## initially bare α-Al2O3(1-102), after replacing 0.8 O per nm² by 2 Br each, 1.22 nm² cell
HSE06//r2SCAN+rVV10 results
E_HOMO of the slab's top half (vs. vacuum level): -7.11 eV
vacuum-referenced CBM projected on the upper half of the slab: -2.19 eV

## 4H-SiC(000-1), with one H on each top C atom, after replacing 3.1 H per nm² by Cl, 0.98 nm² cell
HSE06//r2SCAN+rVV10 results
remark: on the hexagonally stacked one of this polytype's two terraces; r2SCAN+rVV10 missed its lab check on level shifts
E_HOMO of the slab's top half (vs. vacuum level): -5.75 eV
vacuum-referenced CBM projected on the upper half of the slab: -2.40 eV